When ordered InAs₀.₄Sb₀.₆ in No. 166 is calculated with DFT (PBEsol), the a-axis length is 4.093 Å, the lattice parameter c is 52.69 Å, the mass density is 7.098 g/cm³ and the average nearest-neighbour interatomic distance is 2.899 Å.